First-principles data

With HSE06 hybrid DFT, we obtain for a F–F defect pair (F_O–F_O) in monoclinic zirconia (P21/c) (charge +1, spin 1/2, on the O site with 3 Zr at a mean 2.09 Å and the O site with 3 Zr at a mean 2.09 Å, about C1 symmetry, nucleus: Zr with 7 O at 2.07 to 2.30 Å, 3.33 Å from the atom with the most spin) (remark: not checked against measurements) a ⁹¹Zr nuclear quadrupole coupling constant (NQCC) of -21.6 MHz and an EFG asymmetry parameter η of 0.21.